Simulation summary

Calculations on Nb2VB6 (R-3m) with r2SCAN meta-GGA (remark: doubtful: it includes the strain energy of another functional's geometry) yield an E_mix (ref. NbB₂ and VB₂, both P6/mmm) of 27.11 meV/atom.